First-principles data

DFT-r2SCAN gives triclinic LaO₂ in P1̄, triclinic a phonon free energy at 50 K of 51 meV per atom, a phonon free energy at 100 K of 49 meV per atom, a phonon free energy at 200 K of 35 meV per atom, a phonon free energy at 298 K of 13 meV per atom, a phonon free energy at 600 K of -95 meV per atom and a phonon free energy at 1000 K of -295 meV per atom. DFT-r2SCAN predicts that CaGeO₃ wollastonite has a phonon free energy at 50 K of 69 meV per atom, a phonon free energy at 100 K of 67 meV per atom, a phonon free energy at 200 K of 58 meV per atom, a phonon free energy at 298 K of 41 meV per atom, a phonon free energy at 600 K of -47 meV per atom and a phonon free energy at 1000 K of -217 meV per atom. r2SCAN+rVV10 predicts that vacancy-ordered double perovskite PtCs₂Cl₆ has a phonon free energy at 50 K of 28 meV per atom, a phonon free energy at 100 K of 22 meV per atom, a phonon free energy at 200 K of -2 meV per atom, a phonon free energy at 298 K of -37 meV per atom, a phonon free energy at 600 K of -188 meV per atom and a phonon free energy at 1000 K of -446 meV per atom. DFT-r2SCAN predicts that Nd2O2Se in P-3m1 has a phonon free energy at 50 K of 44 meV per atom, a phonon free energy at 100 K of 41 meV per atom, a phonon free energy at 200 K of 26 meV per atom, a phonon free energy at 298 K of 2 meV per atom, a phonon free energy at 600 K of -112 meV per atom and a phonon free energy at 1000 K of -322 meV per atom. DFT-r2SCAN predicts that tetragonal AlNbPd₂ in P4/mmm, tetragonal has a phonon free energy at 50 K of 33 meV per atom, a phonon free energy at 100 K of 30 meV per atom, a phonon free energy at 200 K of 13 meV per atom, a phonon free energy at 298 K of -15 meV per atom, a phonon free energy at 600 K of -144 meV per atom and a phonon free energy at 1000 K of -374 meV per atom. r2SCAN+U gives rhombohedral AgFeC₂O₆ in R3̄, rhombohedral a phonon free energy at 50 K of 100 meV per atom, a phonon free energy at 100 K of 99 meV per atom, a phonon free energy at 200 K of 89 meV per atom, a phonon free energy at 298 K of 74 meV per atom, a phonon free energy at 600 K of -4 meV per atom and a phonon free energy at 1000 K of -157 meV per atom. DFT-r2SCAN gives monoclinic PdZnLa₂O₆ in P2₁/c, monoclinic a phonon free energy at 50 K of 56 meV per atom, a phonon free energy at 100 K of 54 meV per atom, a phonon free energy at 200 K of 43 meV per atom, a phonon free energy at 298 K of 24 meV per atom, a phonon free energy at 600 K of -73 meV per atom and a phonon free energy at 1000 K of -259 meV per atom. DFT-r2SCAN predicts that Ba2V2O7 in P-1 has a phonon free energy at 50 K of 65 meV per atom, a phonon free energy at 100 K of 62 meV per atom, a phonon free energy at 200 K of 49 meV per atom, a phonon free energy at 298 K of 28 meV per atom, a phonon free energy at 600 K of -72 meV per atom and a phonon free energy at 1000 K of -259 meV per atom. DFT-r2SCAN predicts that orthorhombic CuS₂ in Pnnm, orthorhombic has a phonon free energy at 50 K of 38 meV per atom, a phonon free energy at 100 K of 35 meV per atom, a phonon free energy at 200 K of 18 meV per atom, a phonon free energy at 298 K of -8 meV per atom, a phonon free energy at 600 K of -131 meV per atom and a phonon free energy at 1000 K of -353 meV per atom. r2SCAN+rVV10 gives BaSrCa2Se4 in P2/m a phonon free energy at 50 K of 23 meV per atom, a phonon free energy at 100 K of 18 meV per atom, a phonon free energy at 200 K of -5 meV per atom, a phonon free energy at 298 K of -40 meV per atom, a phonon free energy at 600 K of -191 meV per atom and a phonon free energy at 1000 K of -451 meV per atom. r2SCAN+rVV10 gives rhombohedral SnS₂ in R3̄m, rhombohedral a phonon free energy at 50 K of 39 meV per atom, a phonon free energy at 100 K of 35 meV per atom, a phonon free energy at 200 K of 20 meV per atom, a phonon free energy at 298 K of -6 meV per atom, a phonon free energy at 600 K of -127 meV per atom and a phonon free energy at 1000 K of -345 meV per atom. DFT-r2SCAN predicts that CsBiNb2O7 in Pmc21 has a phonon free energy at 50 K of 58 meV per atom, a phonon free energy at 100 K of 55 meV per atom, a phonon free energy at 200 K of 42 meV per atom, a phonon free energy at 298 K of 20 meV per atom, a phonon free energy at 600 K of -85 meV per atom and a phonon free energy at 1000 K of -280 meV per atom. r2SCAN+rVV10 predicts that tetragonal ZnCd₃Te₄ in I4̄2m, tetragonal has a phonon free energy at 50 K of 18 meV per atom, a phonon free energy at 100 K of 10 meV per atom, a phonon free energy at 200 K of -20 meV per atom, a phonon free energy at 298 K of -62 meV per atom, a phonon free energy at 600 K of -236 meV per atom and a phonon free energy at 1000 K of -525 meV per atom. DFT-r2SCAN predicts that triclinic CuSeO₄·H₂O in P1̄, triclinic has a phonon free energy at 50 K of 127 meV per atom, a phonon free energy at 100 K of 125 meV per atom, a phonon free energy at 200 K of 117 meV per atom, a phonon free energy at 298 K of 102 meV per atom, a phonon free energy at 600 K of 27 meV per atom and a phonon free energy at 1000 K of -120 meV per atom. DFT-r2SCAN gives RuSbO4 in P21/c a phonon free energy at 50 K of 74 meV per atom, a phonon free energy at 100 K of 73 meV per atom, a phonon free energy at 200 K of 67 meV per atom, a phonon free energy at 298 K of 53 meV per atom, a phonon free energy at 600 K of -22 meV per atom and a phonon free energy at 1000 K of -176 meV per atom. DFT-r2SCAN gives tetragonal SnHfO₄ in I4̄m2, tetragonal a phonon free energy at 50 K of 68 meV per atom, a phonon free energy at 100 K of 67 meV per atom, a phonon free energy at 200 K of 58 meV per atom, a phonon free energy at 298 K of 41 meV per atom, a phonon free energy at 600 K of -44 meV per atom and a phonon free energy at 1000 K of -213 meV per atom. DFT-r2SCAN predicts that hexagonal AlNiNd₃S₇ in P6₃, hexagonal has a phonon free energy at 50 K of 38 meV per atom, a phonon free energy at 100 K of 35 meV per atom, a phonon free energy at 200 K of 18 meV per atom, a phonon free energy at 298 K of -8 meV per atom, a phonon free energy at 600 K of -131 meV per atom and a phonon free energy at 1000 K of -353 meV per atom. r2SCAN+rVV10 gives CsSmSiS4 in P212121 a phonon free energy at 50 K of 40 meV per atom, a phonon free energy at 100 K of 35 meV per atom, a phonon free energy at 200 K of 16 meV per atom, a phonon free energy at 298 K of -13 meV per atom, a phonon free energy at 600 K of -142 meV per atom and a phonon free energy at 1000 K of -372 meV per atom. r2SCAN+rVV10 predicts that trigonal Sr₃As₂ in P3̄m1, trigonal has a phonon free energy at 50 K of 20 meV per atom, a phonon free energy at 100 K of 13 meV per atom, a phonon free energy at 200 K of -14 meV per atom, a phonon free energy at 298 K of -53 meV per atom, a phonon free energy at 600 K of -217 meV per atom and a phonon free energy at 1000 K of -494 meV per atom. r2SCAN+rVV10 predicts that SiSeS in P21/c has a phonon free energy at 50 K of 48 meV per atom, a phonon free energy at 100 K of 44 meV per atom, a phonon free energy at 200 K of 28 meV per atom, a phonon free energy at 298 K of 3 meV per atom, a phonon free energy at 600 K of -113 meV per atom and a phonon free energy at 1000 K of -324 meV per atom. r2SCAN+rVV10 predicts that orthorhombic Ga₅P₃Te₃ in Pmm2, orthorhombic has a phonon free energy at 50 K of 35 meV per atom, a phonon free energy at 100 K of 31 meV per atom, a phonon free energy at 200 K of 11 meV per atom, a phonon free energy at 298 K of -18 meV per atom, a phonon free energy at 600 K of -150 meV per atom and a phonon free energy at 1000 K of -384 meV per atom. r2SCAN+rVV10 gives monoclinic CaSeO₄·2H₂O in C2/c, monoclinic a phonon free energy at 50 K of 151 meV per atom, a phonon free energy at 100 K of 149 meV per atom, a phonon free energy at 200 K of 141 meV per atom, a phonon free energy at 298 K of 127 meV per atom, a phonon free energy at 600 K of 54 meV per atom and a phonon free energy at 1000 K of -88 meV per atom. DFT-r2SCAN gives μ-Co₇Nb₆ in R3̄m, rhombohedral a phonon free energy at 50 K of 34 meV per atom, a phonon free energy at 100 K of 31 meV per atom, a phonon free energy at 200 K of 15 meV per atom, a phonon free energy at 298 K of -11 meV per atom, a phonon free energy at 600 K of -136 meV per atom and a phonon free energy at 1000 K of -360 meV per atom. DFT-r2SCAN predicts that monoclinic Ca₂MgB₂O₆ in C2/m, monoclinic has a phonon free energy at 50 K of 92 meV per atom, a phonon free energy at 100 K of 91 meV per atom, a phonon free energy at 200 K of 84 meV per atom, a phonon free energy at 298 K of 71 meV per atom, a phonon free energy at 600 K of -1 meV per atom and a phonon free energy at 1000 K of -149 meV per atom.